At the r²SCAN+U level, RbSrUCl6 (P-31c) shows an energy above hull of 51 meV/atom and a density of 3.13 g/cm³. At the r2SCAN level, LaPd2 (Cmcm, No. 63) shows a reflectance (450 nm) of 48 %, a reflectance (550 nm) of 44 %, a reflectance (633 nm) of 45 % and a reflectance (650 nm) of 45 %. At the r2SCAN level, Sc3TaN4 (Cmmm, No. 65) shows an elastic constant (C11) of 485 GPa, an elastic constant (C12) of 118 GPa, an elastic constant (C13) of 140 GPa, an elastic constant (C22) of 520 GPa, an elastic constant (C23) of 109 GPa and an elastic constant (C33) of 490 GPa. According to r2SCAN, Nb2VMo8 (P1, No. 1) has an absorption of a small sphere in water (400 to 700 nm) of 10 μm²/μm³ and an absorption of a small sphere in water (700 to 1350 nm) of 3.6 μm²/μm³. At the r²SCAN+U level, ytterbium iron garnet (Yb3Fe5O12) shows a magnetisation of 0.10 T. In the lab, Yb3Fe5O12 (Ia-3d) shows a saturation magnetisation of 0.163 T (garnet, 298 K). According to r2SCAN, La4CNF2 (P2/m, No. 10) has a shear modulus of 45.3 GPa, a Young's modulus of 116 GPa, a Poisson ratio of 0.27, a density of 6.79 g/cm³, a hydrostatic bulk modulus of 83.7 GPa and a universal anisotropy index of 0.65. According to r2SCAN, Ta4MnSi (P4/mcc, No. 124) has a resistivity times mean free path along worst axis of 24.8 ×10⁻¹⁶ Ω m². At the r2SCAN level, Sr2AuZn4Ge3 (P-4m2) shows an electrons per atom (filled shells, Ge 4p) of 4.0 and a band centre from the Fermi level (filled shells, Ge 4p) of -2.75 eV. According to r²SCAN+rVV10, BaH2At (Fmmm, No. 69) has an energy above hull of 25 meV/atom, a density of 5.41 g/cm³ and a formation energy with spin-orbit coupling of -0.918 eV/atom. At the r2SCAN level, Y3Rh2Ga4 (C2/m, No. 12) shows an electrons per atom (filled shells, Ga 4p) of 2.2 and a band centre from the Fermi level (filled shells, Ga 4p) of -2.57 eV. At the r²SCAN+rVV10 level, HgH2SCl2 (Cmc21, No. 36) shows a mean Bader basin volume (Hg) of 21.7 Å³, a mean Bader basin volume (H) of 4.7 Å³, a mean Bader basin volume (S) of 23.9 Å³ and a mean Bader basin volume (Cl) of 28.9 Å³. According to r2SCAN, Dy(SO4)F (Pnma, No. 62) has a distance to the next valence band of 0.03 eV. According to r2SCAN, CuMnPu2O8 (Cmmm) has a net moment of 0.67 μB/atom. At the r²SCAN+rVV10 level, C18H11N3O2 (P1, No. 1) shows an energy above hull of 413 meV/atom, a cohesive energy of 5.32 eV/atom and a density of 1.45 g/cm³. At the r2SCAN level, Pd4AuGa (Cmmm, No. 65) shows a states at Fermi level with spin-orbit coupling of 0.37 per eV per atom. At the r2SCAN level, NaAu2F7 (C2/c, No. 15) shows an energy above hull of 20 meV/atom, a cohesive energy of 3.00 eV/atom, a density of 5.92 g/cm³ and a formation energy with spin-orbit coupling of -1.612 eV/atom.